Simulation summary

With MS-PBEl, we obtain for GeHfO3 (Pm-3m) (at 12 GPa) a CBM effective mass of 0.27 m0. Calculations on Rb2KCs3O6 (Imm2) with r²SCAN yield a CBM effective mass of 0.62 m0. Calculations on an ultrathin sheet of ordered Sb2S1.5Se1.5 (+1% biaxial strain in its plane) with GGA-PBEsol yield a CBM effective mass of 0.15 m0. Calculations on C2H4S2 (Pna21) with HSE06+D3(BJ) yield a CBM effective mass of 2.28 m0. With GGA-PBEsol, we obtain for InCd2NaS4 (Cm) a CBM effective mass of 0.17 m0. Calculations on SiO2 (I4/m) with GGA-PBEsol yield a CBM effective mass of 0.45 m0. In the lab, SiO2 (amorphous) shows an electron mass of 0.5 m_e (film, tunnelling effective mass, thermally grown thin oxide, Fowler-Nordheim tunnelling). Calculations on C7H3ClN2O2 (P-1) (at 3 GPa) with HSE06+D3(BJ) (remark: doubtful) yield a CBM effective mass of 5.63 m0. With r²SCAN+rVV10, we obtain for Pd2TiZrSi2 (R3m) (+1.6% biaxial strain in the (11-20) plane) (remark: doubtful) a CBM effective mass of 1.03 m0.